DFT results

## Fe1 Ge1 Ru1 (Pnma)
DFT-r2SCAN results
volumetric mass density: 9.50 g cm⁻³
energy above the lowest-energy combination of other phases: 116 meV/atom
energy of cohesion: 5.05 eV per atom
DOS at the Fermi level: 0.54 per eV per atom

## Mn1 O6 Sr1 W1 (P2/c)
r²SCAN+U results
magnetic moment: 0.00 μ_B/atom

## Co1 O4 Pd1 (P2/c)
r²SCAN+U results
calculated bandgap energy: 0.00 eV

## Cr1 Ge3 (P6/mmm)
DFT-r2SCAN results
volumetric mass density: 5.73 g cm⁻³
energy above the lowest-energy combination of other phases: 148 meV/atom
energy of cohesion: 3.64 eV per atom
DOS at the Fermi level: 0.17 per eV per atom

## Nb1 Pd1 S3 (C2/c)
r²SCAN+rVV10 results
volumetric mass density: 5.22 g cm⁻³
energy above the lowest-energy combination of other phases: 16 meV/atom
energy of cohesion: 5.01 eV per atom
DOS at the Fermi level: 0.20 per eV per atom

## Nb1 Se1 (P4/nmm)
r²SCAN+rVV10 results
calculated bandgap energy: 0.00 eV

## V6AsP (F4132)
DFT-r2SCAN results
volumetric mass density: 6.79 g cm⁻³
energy above the lowest-energy combination of other phases: 10 meV/atom
energy of cohesion: 4.91 eV per atom
DOS at the Fermi level: 0.41 per eV per atom

## GaSb3O6 (P21/c)
r²SCAN+rVV10 results
volumetric mass density: 6.05 g cm⁻³
energy above the lowest-energy combination of other phases: 9 meV/atom
energy of cohesion: 4.47 eV per atom

## Ta4Mn5CoAl2 (C2/m), (11-2) surface
DFT-r2SCAN results
E_surf: 2.68 J/m²

## VCrAl (I4mm), double counting: fixed, bands: r2scan, kelvin: 600
r²SCAN+DMFT at 600 K with a fixed double counting results
magnetic-ion contribution to the states at the poorer edge of the DMFT gap (0 if there is no gap or a wide band sets it): 0.00 %

## C1 Mn2 Ti1 (I4/mmm), double counting: fixed, bands: r2scan, kelvin: 600
r²SCAN+DMFT at 600 K with a fixed double counting, paramagnetic results
DMFT spectral gap in the paramagnetic state: 0.0 eV
largest equal-time local moment along one axis in DMFT: 2.27 μB

## Fe1 Ga2 Sn1 (P4₂/mnm)
DFT-r2SCAN results
largest atom-resolved magnetic moment: 1.26 μB
magnetization: 0.16 T
magnitude of the spin polarisation of the Fermi-level density of states: 100 %
ferromagnetic stabilization energy relative to the lowest competing magnetic order: 18 meV per magnetic atom

## C1 Sb3 (C2/m)
r²SCAN+rVV10 results
E_form: 0.47 eV per atom

## Mg2 O3 Zr1 (R3̄)
DFT-r2SCAN results
remark: the magnetic order is undecided
magnetic moment: 0.06 μ_B/atom

## Al2 N5 P1 Zn2 (P2₁)
r²SCAN+rVV10 results
calculated Eg^dir: 4.12 eV

## Li2Hf2IrPtAlSn (R3m)
DFT-HSE06 results
calculated bandgap energy: 1.97 eV

## C7 Co3 Ti7 Zn2 (P4/mmm)
DFT-PBEsol results
G-modulus: 141 GPa
Young modulus: 352 GPa

## VFe2B4 (Immm)
DFT-r2SCAN results
volumetric mass density: 6.13 g cm⁻³
energy of cohesion: 6.01 eV per atom
DOS at the Fermi level: 0.379 per eV per atom

## Ca3 Sb2 (R3̄c)
a learned potential, on a structure that the potential relaxed and DFT didn't results
volume after relaxation with a machine-learning interatomic potential instead of DFT: 36.62 A^3/atom
E_f (MLIP energy and geometry, not DFT-relaxed): -1.051 eV per atom
energy relative to competing phases from a machine-learning potential, on a geometry optimized with the potential but not with DFT: 96 meV/atom
observed: Ca3 Sb2 (La2O3 type (D5_2), P-3m1): formation enthalpy = -728 kJ/mol (298 K)

## K1 Nb1 O6 Sr1 V1 (Fddd)
DFT-r2SCAN results
incompressibility: 186 GPa

## Cd2 Fe2 S10 Zn5 (P2₁)
r²SCAN+rVV10 results
volumetric mass density: 4.12 g cm⁻³
energy above the lowest-energy combination of other phases: 48 meV/atom
energy of cohesion: 3.50 eV per atom

## ordered GeSe₀.₅S₀.₅ (P2₁/c)
rev-vdW-DF2 results
magnetic moment: 0.00 μ_B/atom

## Cu6 O13 Rb7 (Cmcm)
r²SCAN+U results
E_form: -1.07 eV per atom

## Mn1 O4 Ru8 Ti3 Zr12 (R3̄m)
DFT-r2SCAN results
G-modulus: 85 GPa
Young modulus: 222 GPa

## Fe1 Nd1 Te3 (Pnma)
r²SCAN+rVV10 results
E_form: -0.85 eV per atom

## Si5 Y2 (R3̄m)
DFT-r2SCAN results
E_form: -0.42 eV per atom

## LiOH·H₂O (C2/m)
r²SCAN+rVV10 results
E_form: -1.39 eV per atom
observed: formation enthalpy = -188.77 kcal/mol for LiOH(H2O) (single crystal, 298 K)

## Al2 B2 Fe1 (P4/mbm)
DFT-r2SCAN results
calculated bandgap energy: 0.00 eV

## Mn6 O12 Te1 (R3̄)
DFT-r2SCAN results
largest atom-resolved magnetic moment: 3.34 μB
magnetization: 1.43 T
ferromagnetic stabilization energy relative to the lowest competing magnetic order: 6 meV per magnetic atom

## Au2AgGa (Pmma)
DFT-PBEsol results
magnetic moment: 0.00 μ_B/atom

## Hg3BeSe4 (I-42m)
r²SCAN+rVV10 results
volume per atom: 25.3 A^3/atom

## Co1 Mo1 (110) surface (P4/mmm)
DFT-r2SCAN results
workfunction: 4.39 eV